First-principles data

Formula  Space group  System  experiment  Method  Remark  Result
L12 Pt3Zr  -  -  Pt3Zr (P63/mmc): formation enthalpy = -552 kJ/mol (298 K)  r²SCAN  -  ΔE_f -1.11 eV atom⁻¹
NbAu2  P6/mmm  -  -  sX-LDA  -  density of states N(E) averaged over approximately E_F ± 0.2 eV 0.226 states/eV per atom; average v_F 8.115 10⁵ m/s
hafnium triselenide  #11  -  -  LDA  doubtful: it includes the strain energy of another functional's geometry  ΔE_f -1.03 eV atom⁻¹
Li2GeSe3  Imm2  -  -  r²SCAN  -  average electron effective mass 0.36 mₑ
AlTi4Sb  #2  -  -  r²SCAN  -  mean atomic volume 17.3 Å3/atom
IrNaTe2  #194  -1.5% isotropic strain within the (0001) plane  -  HSE  -  mean atomic volume 25.5 Å3/atom
LaH2I  #164  -  -  LDA  -  lowest zone-center optical phonon frequency (negative if imaginary) 34.62 cm⁻¹; direction-averaged optical dielectric constant 6.130; directionally averaged long-wavelength refractive index 2.476; birefringence n_∥ − n_⊥ relative to the optic axis -0.197
Cs4Na2AsP  P-6m2  -  -  GGA-PBEsol  -  Debye temperature from elastic wave velocities 131.6 K
Sc4Sr3O9  #166  -  -  HSE  -  frequency of the highest optical mode at Γ in the computed cell 781.1 cm⁻¹
LaSc  #129  -  -  LDA  -  mean atomic volume 27.5 Å3/atom
cadmium gallate  #111  -  -  GGA-PBEsol  -  G_VRH 29.72 GPa; Hill Young's modulus E_H 80.80 GPa; C11 112.8 GPa; C12 97.99 GPa; C13 72.36 GPa
Ag2Cu2MgSr  #164  -  -  r²SCAN  -  density 6.105 g/cc; ⟨d_NN⟩ 2.762 Å; lattice parameter along the a axis 4.449 Å; unit-cell parameter c 7.215 Å; average distance from the Ag site to its 7 nearest neighbors 2.735 Å